DFT results

Task: estimate the r2SCAN meta-GGA result for LiBaMgAlSiN4 (space group I-4).
Answer: formation energy from the elements -1.11 eV atom⁻¹

Task: estimate the r2SCAN+U+rVV10 result for Cu2Ge3O8 (space group C2/m).
Answer: bulk modulus B 172 GPa

Task: estimate the r2SCAN meta-GGA result for BiSc4Ti3NbO16 (space group P-1).
Answer: V/N 12.7 Å3/atom

Q: What does r2SCAN+rVV10 give for the (21-30) face of SbTe3 (space group P-3m1)?
A: The surface energy per unit area is 0.33 J/m².

Q: What does r2SCAN meta-GGA give for BiAl(BO3)2 (space group R-3c)?
A: The bulk modulus B is 171 GPa.

As measured, CaSiO3 (P-1) has a density of 2.905 g/cm³ (wollastonite, triclinic).
Q: What does r2SCAN meta-GGA give for wollastonite (CaSiO3) (space group P-1)?
A: The volumetric mass density is 2.91 g/cm3, the energy relative to competing phases is -28 meV atom⁻¹ and the cohesive energy of the solid is 6.31 eV atom⁻¹.

Task: estimate the DD-r2SCANH with spin-orbit coupling result for Be2Ge2As3P (space group C2).
Answer: difference between the lowest direct and fundamental band gaps (E_dir − Eg) in DD-r2SCANH 0.44 eV

Task: estimate the DFT (PBEsol) result for zirconium monogermanide (space group Fm-3m).
Answer: net magnetization 0.00 Bohr magnetons per atom

Q: What does r2SCAN+rVV10 give for K2Y2Se3 (space group R-3m)?
A: The V/N is 31.7 Å3/atom.

Q: What does r2SCAN+D4 give for BiSbO2S (space group P21/m)?
A: The volumetric mass density is 6.21 g/cm3 and the energy relative to competing phases is 31 meV atom⁻¹.

Task: estimate the DFT (PBEsol) result for Ti4Al2Bi (space group P4/nmm).
Answer: mean surface energy of the equilibrium morphology 1.18 J/m², fractional area of the dominant set of symmetry-equivalent faces on the Wulff polyhedron 46 %, Wulff shape flatness 2.11, elongation ratio of the Wulff shape 1, sphericity of the Wulff shape 0.84 and E_f of a 5 nm nanoparticle -0.130 eV atom⁻¹

Q: What does r2SCAN+rVV10 give for Li2CdSnTe4 (space group I-42m)?
A: The formation energy from the elements is -0.64 eV atom⁻¹.

Task: estimate the r2SCAN+U result for olivine manganese(II) orthogermanate.
Answer: formation energy from the elements -2.01 eV atom⁻¹

Task: estimate the r2SCAN meta-GGA result for RbAlTh2Ti2O10 (space group P21/c).
Answer: bulk modulus B 93 GPa

Q: What does r2SCAN+rVV10 give for NaSbN2 (space group Pna21)?
A: The bulk modulus B is 74 GPa.

Task: estimate the HSE06 hybrid DFT result for Zn2GeSiP4 (space group I-4).
Answer: computed direct gap Eg^dir 2.05 eV

Q: What does r2SCAN meta-GGA give for Fe6Sn2B (space group P-62m)?
A: The shear elastic modulus is 50 GPa and the Young's modulus (Y) is 134 GPa.

Task: estimate the r2SCAN+rVV10 result for Cs2Sc6GeTe8 (space group P-31m).
Answer: formation energy from the elements -1.39 eV atom⁻¹

Q: What does r2SCAN meta-GGA give for Sc2TiWN5H (space group P1)?
A: The net magnetization is 0.00 Bohr magnetons per atom.

Q: What does r2SCAN meta-GGA give for Co5GeB2 (space group I4/mcm) (remark: the magnetic order is undecided)?
A: The net magnetization is 0.00 Bohr magnetons per atom.

Task: estimate the r2SCAN meta-GGA result for La3O4 (space group R-3m).
Answer: formation energy from the elements -3.43 eV atom⁻¹

Q: What does r2SCAN+U+rVV10 give for Mn2O3(SeO4) (space group P-3)?
A: The volumetric mass density is 4.12 g/cm3 and the energy relative to competing phases is 205 meV atom⁻¹.

Task: estimate the HSE06 with spin-orbit coupling where it matters, over all directions result for strontium monohydrogen phosphate (space group P212121).
Answer: electron effective mass 0.49 mₑ

Task: estimate the r2SCAN+rVV10 result for NaCdAs7O18 (space group R3m).
Answer: bulk modulus B 110 GPa

Task: estimate the r2SCAN meta-GGA result for Cu3Nb4O12 (space group Im-3).
Answer: bulk modulus B 222 GPa

Q: What does r2SCAN meta-GGA give for LaAlN2 (space group Pna21)?
A: The net magnetization is 0.00 Bohr magnetons per atom.

Q: What does r2SCAN meta-GGA give for the (100) face of SrAg2V4O12 (space group P4/nbm)?
A: The surface energy per unit area is 0.61 J/m².

Q: What does r2SCAN+D4 give for SbSeCl (space group P321)?
A: The volumetric mass density is 4.28 g/cm3 and the energy relative to competing phases is 59 meV atom⁻¹.

Task: estimate the r2SCAN meta-GGA result for Mg4HfSn4GeF30 (space group P1).
Answer: shear elastic modulus 25 GPa and Young's modulus (Y) 55 GPa

Q: What does r2SCAN meta-GGA give for GaWO4F (space group C2/c)?
A: The volumetric mass density is 5.69 g/cm3 and the cohesive energy of the solid is 5.62 eV atom⁻¹.

Task: estimate the r2SCAN meta-GGA result for Li3Ru2IrAl6 (space group P-3m1).
Answer: volumetric mass density 5.93 g/cm3, energy relative to competing phases 44 meV atom⁻¹, cohesive energy of the solid 4.43 eV atom⁻¹ and DOS at EF 0.36 per eV per atom

Task: estimate the HSE06 with spin-orbit coupling result for InAl2As3 (space group Cmc21).
Answer: linear spin-splitting coefficient at the conduction band minimum (HSE06) 0.05 eV Å, Rashba contribution to the spin texture at the conduction band edge (HSE06) 92 %, fraction of the CBM spin texture along a single axis (HSE06) 76 %, overall proportion of CBM spin polarization along one axis from HSE06 76 %, valley splitting Δv of the valence band edge at the HSE06 level 0.000 meV and difference between the minimum direct gap and the fundamental gap (HSE06+SOC) 0.00 eV